Relaxed structures from a DFT study of the step MoO2Cl* → MoO2* + Cl* (earlier: MoO2Cl2 dissociates at its bond to Cl) on bare Ru(0001)

They can include metastable forms, forms that only their symmetry keeps from distorting, and reference structures, such as a clean host or a free molecule. Many lattices were held, and may come from another functional. Learned potentials proposed many of the starting structures, and made any amorphous part.

A slab (2 Cl, 1 Mo, 2 O and 64 Ru atoms), relaxed in r2SCAN+rVV10 with the first 32 atoms held:
69
Lattice="10.788 0 0 -5.394 9.3427 0 0 0 20" pbc="T T F"
Ru 0 1.557 4.75
Ru 2.697 1.557 4.75
Ru 5.394 1.557 4.75
Ru 8.091 1.557 4.75
Ru -1.348 3.893 4.75
Ru 1.348 3.893 4.75
Ru 4.045 3.893 4.75
Ru 6.743 3.893 4.75
Ru -2.697 6.228 4.75
Ru 0 6.228 4.75
Ru 2.697 6.228 4.75
Ru 5.394 6.228 4.75
Ru -4.045 8.564 4.75
Ru -1.348 8.564 4.75
Ru 1.348 8.564 4.75
Ru 4.045 8.564 4.75
Ru 1.348 0.779 6.876
Ru 4.045 0.779 6.876
Ru 6.743 0.779 6.876
Ru 9.44 0.779 6.876
Ru 0 3.114 6.876
Ru 2.697 3.114 6.876
Ru 5.394 3.114 6.876
Ru 8.091 3.114 6.876
Ru -1.348 5.45 6.876
Ru 1.348 5.45 6.876
Ru 4.045 5.45 6.876
Ru 6.743 5.45 6.876
Ru -2.697 7.786 6.876
Ru 0 7.786 6.876
Ru 2.697 7.786 6.876
Ru 5.394 7.786 6.876
Ru 2.708 1.543 9.012
Ru 0.019 1.554 8.98
Ru 5.398 1.554 8.999
Ru 8.1 1.561 9.005
Ru -1.343 3.891 8.994
Ru 1.352 3.892 9.013
Ru 4.06 3.891 9.009
Ru 6.751 3.884 9.009
Ru -2.702 6.228 8.995
Ru 0.009 6.217 8.986
Ru 2.706 6.218 8.972
Ru 5.408 6.229 9.011
Ru -4.048 8.56 9.005
Ru -1.339 8.567 9.005
Ru 1.36 8.559 9.004
Ru 4.056 8.553 9
Ru 1.35 0.762 11.037
Ru 4.054 0.787 11.04
Ru 5.419 3.128 11.042
Ru 6.714 5.423 11.046
Ru 4.072 5.458 11.04
Ru 5.416 7.765 11.045
Ru 6.758 0.786 11.061
Ru 9.449 0.782 11.069
Ru -0.069 3.07 11.081
Ru 2.764 3.074 11.077
Ru 8.095 3.138 11.053
Ru -1.356 5.456 11.074
Ru 1.369 5.501 11.083
Ru -2.697 7.788 11.06
Ru -0.018 7.765 11.057
Ru 2.702 7.774 11.065
Cl -1.394 7.062 12.983
Cl 2.696 9.338 12.98
O 2.645 3.124 13.146
Mo 1.088 4.04 13.104
O 0.282 4.568 14.504

A slab (2 Cl, 1 Mo, 2 O and 64 Ru atoms), relaxed in rev-vdW-DF2 with the first 32 atoms held:
69
Lattice="10.788 0 0 -5.394 9.3427 0 0 0 20" pbc="T T F"
Ru 0 1.557 4.75
Ru 2.697 1.557 4.75
Ru 5.394 1.557 4.75
Ru 8.091 1.557 4.75
Ru -1.348 3.893 4.75
Ru 1.348 3.893 4.75
Ru 4.045 3.893 4.75
Ru 6.743 3.893 4.75
Ru -2.697 6.228 4.75
Ru 0 6.228 4.75
Ru 2.697 6.228 4.75
Ru 5.394 6.228 4.75
Ru -4.045 8.564 4.75
Ru -1.348 8.564 4.75
Ru 1.348 8.564 4.75
Ru 4.045 8.564 4.75
Ru 1.348 0.779 6.876
Ru 4.045 0.779 6.876
Ru 6.743 0.779 6.876
Ru 9.44 0.779 6.876
Ru 0 3.114 6.876
Ru 2.697 3.114 6.876
Ru 5.394 3.114 6.876
Ru 8.091 3.114 6.876
Ru -1.348 5.45 6.876
Ru 1.348 5.45 6.876
Ru 4.045 5.45 6.876
Ru 6.743 5.45 6.876
Ru -2.697 7.786 6.876
Ru 0 7.786 6.876
Ru 2.697 7.786 6.876
Ru 5.394 7.786 6.876
Ru 2.707 1.544 9.018
Ru 0.018 1.555 8.987
Ru 5.396 1.553 9.003
Ru 8.099 1.562 9.01
Ru -1.344 3.893 8.999
Ru 1.351 3.893 9.019
Ru 4.059 3.891 9.015
Ru 6.751 3.884 9.013
Ru -2.701 6.228 9.001
Ru 0.008 6.217 8.993
Ru 2.705 6.219 8.979
Ru 5.406 6.229 9.016
Ru -4.049 8.562 9.009
Ru -1.339 8.569 9.01
Ru 1.359 8.56 9.009
Ru 4.056 8.554 9.006
Ru 1.35 0.762 11.054
Ru 4.054 0.788 11.057
Ru 6.753 0.788 11.077
Ru 9.451 0.782 11.083
Ru -0.068 3.073 11.095
Ru 2.761 3.076 11.096
Ru 5.419 3.125 11.058
Ru 8.093 3.138 11.07
Ru 6.713 5.424 11.062
Ru -1.354 5.451 11.09
Ru 1.368 5.499 11.099
Ru 4.071 5.459 11.057
Ru -2.7 7.79 11.075
Ru -0.015 7.768 11.073
Ru 2.704 7.772 11.08
Ru 5.416 7.766 11.062
Cl -1.392 7.061 12.992
Cl 2.697 9.337 12.989
Mo 1.083 4.043 13.13
O 2.651 3.126 13.168
O 0.271 4.576 14.538

A slab (2 Cl, 1 Mo, 2 O and 64 Ru atoms), relaxed in PBEsol with the first 32 atoms held:
69
Lattice="10.788 0 0 -5.394 9.3427 0 0 0 20" pbc="T T F"
Ru 0 1.557 4.75
Ru 2.697 1.557 4.75
Ru 5.394 1.557 4.75
Ru 8.091 1.557 4.75
Ru -1.348 3.893 4.75
Ru 1.348 3.893 4.75
Ru 4.045 3.893 4.75
Ru 6.743 3.893 4.75
Ru -2.697 6.228 4.75
Ru 0 6.228 4.75
Ru 2.697 6.228 4.75
Ru 5.394 6.228 4.75
Ru -4.045 8.564 4.75
Ru -1.348 8.564 4.75
Ru 1.348 8.564 4.75
Ru 4.045 8.564 4.75
Ru 1.348 0.779 6.876
Ru 4.045 0.779 6.876
Ru 6.743 0.779 6.876
Ru 9.44 0.779 6.876
Ru 0 3.114 6.876
Ru 2.697 3.114 6.876
Ru 5.394 3.114 6.876
Ru 8.091 3.114 6.876
Ru -1.348 5.45 6.876
Ru 1.348 5.45 6.876
Ru 4.045 5.45 6.876
Ru 6.743 5.45 6.876
Ru -2.697 7.786 6.876
Ru 0 7.786 6.876
Ru 2.697 7.786 6.876
Ru 5.394 7.786 6.876
Ru 2.708 1.544 8.993
Ru 0.02 1.554 8.962
Ru 5.396 1.554 8.979
Ru 8.099 1.562 8.983
Ru -1.344 3.891 8.973
Ru 1.352 3.892 8.995
Ru 4.059 3.89 8.99
Ru 6.751 3.884 8.987
Ru -2.701 6.228 8.976
Ru 0.008 6.217 8.967
Ru 2.706 6.219 8.955
Ru 5.408 6.23 8.989
Ru -4.048 8.561 8.984
Ru -1.339 8.569 8.985
Ru 1.36 8.56 8.982
Ru 4.057 8.553 8.981
Ru 1.349 0.761 11.004
Ru 4.054 0.79 11.007
Ru 6.759 0.786 11.026
Ru 9.446 0.781 11.032
Ru -0.072 3.071 11.041
Ru 2.762 3.076 11.049
Ru 5.42 3.128 11.006
Ru 8.093 3.139 11.017
Ru 6.711 5.422 11.01
Ru -1.355 5.456 11.041
Ru 1.37 5.504 11.045
Ru 4.073 5.461 11.006
Ru -2.696 7.788 11.026
Ru -0.021 7.766 11.025
Ru 2.703 7.778 11.031
Ru 5.418 7.765 11.011
Cl -1.389 7.048 12.898
Cl 2.699 9.341 12.893
O 2.64 3.129 13.094
Mo 1.082 4.044 13.053
O 0.284 4.567 14.463
